formula; space group; theory; volume [Å³ per atom]
ScAgCuMg; F-43m; SevenNet-l3i5 (machine-learned potential); 17.8
TiBrCl2; P1; BEEF-vdW; 27.0
K2LaBiSe4; P2/m; r²SCAN; 31.5
Ba2MgS2Cl2; I4/mmm; r2SCAN0; 27.6